near-interfacial oxygen vacancy in the HfO2/Si(001) system, 2.7 Å into the amorphous HfO2 from interface 1, the upper (001) face of Si against HfO2, total charge 0, reaction: the O vacancy + H2 → 2 H on its cations by hybrid DFT (HSE06) (remark: one path at one site in one model; the H2 is bound to the site; a doubtful saddle; no saddle lies above both ends; not checked against measurements) → energy of the transition state relative to the neutral site alone and H2 in the gas 0.65 eV